DFT results

According to SevenNet-0 (machine-learned potential), the La-Ag-In compound La3Ag3In (P-1) (remark: without LO-TO splitting) has a highest optical phonon frequency at Γ of 129 cm⁻¹. According to HSE06, the (11-20) facet of MgB (magnesium boride) (R-3m) (7.8 Å film) has a work function of 3.98 eV. According to r2SCAN, the (100) facet of YRh3P (yttrium rhodium phosphide) (I4mm) (7.9 Å film) has a density of electronic states g(E) within roughly 0.2 eV on either side of the Fermi level of 0.517 states/eV per atom. According to PBEsol, a (100)-oriented SrTeF6 surface (C2/m) (8.9 Å film) has a VBM depth below vacuum of 7.45 eV. At the HSE06 level, the point defect S_I (site 2 of 2) in Na2GaI3 (sodium gallium iodide) (Immm) (1 in 27) shows a ΔE_sub of 1.48 eV. At the PBEsol level, Ag6Cu (R-3) shows a wavenumber of the lowest-lying optical phonon at the Brillouin zone centre (negative if imaginary) of 92.53 cm⁻¹. At the PET-OMat-S (machine-learned potential) level, the (110) surface of Zr3Fe (P4/mmm) (6.8 Å film) shows an E_surf of 1.42 J/m^2. At the HSE06 level, the neutral point defect O_i in Ti3Si (titanium silicide) (Pm-3n) (32-atom cell) shows a density of electronic states g(E) within roughly 0.4 eV on either side of the Fermi level of 0.943 states/eV per atom.